Calculated properties

crystal, symmetry, system, method, result, expt.
triclinic NaNbSi2O7·3H2O, P1, -, DFT-r2SCAN, density 2.86 g/cm³; energy above competing phases 32 meV/atom; cohesive energy 4.99 eV/atom, -
trigonal Bi2Au3Na2Rb, P-3m1, -, r²SCAN+rVV10, density 7.23 g/cm³; energy above competing phases 146 meV/atom; cohesive energy 2.68 eV/atom, -
tetragonal ZrGdH4, P4/mmm, -, DFT-r2SCAN, density 6.62 g/cm³; energy above competing phases 9 meV/atom; cohesive energy 3.85 eV/atom; states at Fermi level 0.14 per eV per atom, -
orthorhombic AgCu3Ba2, Pmm2, -, DFT-r2SCAN, density 6.12 g/cm³; energy above competing phases 51 meV/atom; cohesive energy 3.16 eV/atom; states at Fermi level 0.41 per eV per atom, -
monoclinic Cs2NO3Cl, Cm, -, DFT-r2SCAN, density 3.61 g/cm³; energy above competing phases 24 meV/atom; cohesive energy 3.67 eV/atom, -
tetragonal Th2Te, I4/mmm, -, r²SCAN+rVV10, density 10.34 g/cm³; cohesive energy 5.72 eV/atom; states at Fermi level 0.81 per eV per atom, -
hexagonal Rh5Tc, P-6m2, -, DFT-r2SCAN, density 12.28 g/cm³; energy above competing phases 62 meV/atom; cohesive energy 5.62 eV/atom; states at Fermi level 1.21 per eV per atom, -
orthorhombic Au3Y, Pmmn, -, DFT-r2SCAN, density 14.24 g/cm³; energy above competing phases -27 meV/atom; cohesive energy 4.36 eV/atom; states at Fermi level 0.32 per eV per atom, -
half-Heusler MgNiSb, F-43m, -, DFT-PBEsol, density 6.27 g/cm³; states at Fermi level 0.48 per eV per atom, -
hexagonal Re2C, P6_3/mmc, -, DFT-r2SCAN, density 18.32 g/cm³; cohesive energy 7.31 eV/atom; states at Fermi level 0.34 per eV per atom, -
rhombohedral BiTlCl2F2, R-3m, -, DFT-r2SCAN, density 6.04 g/cm³; energy above competing phases 54 meV/atom; cohesive energy 3.24 eV/atom, -
tetragonal Zr5Te4, I4/m, -, DFT-r2SCAN, density 7.01 g/cm³; energy above competing phases -21 meV/atom; cohesive energy 5.13 eV/atom; states at Fermi level 0.62 per eV per atom, -
hexagonal PdBaSb, P-6m2, -, DFT-r2SCAN, density 6.70 g/cm³; energy above competing phases -33 meV/atom; cohesive energy 3.93 eV/atom; states at Fermi level 0.54 per eV per atom, -
half-Heusler BiNiLu, -, -, r²SCAN+rVV10, density 11.64 g/cm³; energy above competing phases -90 meV/atom; cohesive energy 4.72 eV/atom, -
cubic SnOsZrLi, F-43m, -, DFT-r2SCAN, density 9.95 g/cm³; cohesive energy 5.08 eV/atom; states at Fermi level 1.059 per eV per atom, -
rhombohedral HoPb2SbO6, R-3, ISPIN = 1, DFT-r2SCAN, density 9.26 g/cm³, -
ZrTiNb8, P4/mmm, -, DFT-r2SCAN, density 7.97 g/cm³; cohesive energy 6.13 eV/atom; states at Fermi level 1.549 per eV per atom, -
cubic ZnRh2Hf, Fm-3m, -, DFT-r2SCAN, density 12.37 g/cm³; energy above competing phases -88 meV/atom; cohesive energy 5.58 eV/atom; states at Fermi level 0.15 per eV per atom, -
cubic AlZnCuSc, F-43m, -, DFT-r2SCAN, density 5.47 g/cm³; energy above competing phases 18 meV/atom; cohesive energy 3.65 eV/atom; states at Fermi level 0.28 per eV per atom, -
rhombohedral KBrO3, R3m, -, DFT-r2SCAN, density 3.28 g/cm³; energy above competing phases 145 meV/atom; cohesive energy 2.81 eV/atom, "density = 3270 kg/m³, or 3.27 g/cm³ (291 K)"
orthorhombic Bi4Pd4Hf3, Amm2, -, DFT-r2SCAN, density 11.27 g/cm³; energy above competing phases -6 meV/atom; cohesive energy 4.56 eV/atom, -
CuTe, F-43m, -, DFT-r2SCAN, density 6.37 g/cm³; cohesive energy 3.14 eV/atom; states at Fermi level 0.74 per eV per atom, "CuTe (Pmmn): cohesive energy = 578 kJ/mol (heats of formation); CuTe (orthorhombic, Pmmn): density = 7.09 g/cm³ (298 K)"
monoclinic AgSb2Se3Cl, P2_1/m, -, r²SCAN+rVV10, density 5.70 g/cm³; energy above competing phases 46 meV/atom; cohesive energy 2.97 eV/atom, -
monoclinic Pt9Pd6IrP2, C2/m, -, DFT-r2SCAN, density 16.34 g/cm³; energy above competing phases 48 meV/atom; cohesive energy 5.16 eV/atom; states at Fermi level 0.92 per eV per atom, -
monoclinic RbS3, C2, -, r²SCAN+rVV10, density 2.54 g/cm³; cohesive energy 3.14 eV/atom, -
spinel Rh2CdO4, -, -, DFT-r2SCAN, density 7.46 g/cm³; energy above competing phases -52 meV/atom; cohesive energy 4.38 eV/atom, -
orthorhombic In8HoNa, Amm2, -, DFT-r2SCAN, density 7.29 g/cm³; states at Fermi level 0.379 per eV per atom, -
orthorhombic Bi4PdBa2, Amm2, -, DFT-r2SCAN, density 8.47 g/cm³; energy above competing phases 27 meV/atom; cohesive energy 3.22 eV/atom; states at Fermi level 0.44 per eV per atom, -
hexagonal Rh6YSi3B, P-6m2, -, DFT-PBEsol, density 8.92 g/cm³; states at Fermi level 0.40 per eV per atom, -
Li2H, R-3m, -, DFT-r2SCAN, density 0.70 g/cm³; energy above competing phases 37 meV/atom; cohesive energy 2.10 eV/atom; states at Fermi level 0.15 per eV per atom, -
trigonal LaCaLiN2, P3m1, -, DFT-PBEsol, density 4.58 g/cm³, -
praseodymium gallium garnet (Ga5Pr3O12), -, -, DFT-PBEsol, density 6.45 g/cm³, density = 6.4 g/cm³ (garnet)